DFT results

* orthorhombic SrZnO2(101) slab (Pnma): DFT (r2SCAN) surface energy 0.92 J/m2
* tetragonal TcCoAl(105) slab (I4mm): DFT (r2SCAN) surface energy 2.44 J/m2
* hexagonal LaGaBi2(30-31) slab (P6/mmm): r2SCAN+rVV10 surface energy 0.82 J/m2
* HfCuSiAs (P4/nmm), (112) surface: DFT (r2SCAN) surface energy 1.41 J/m2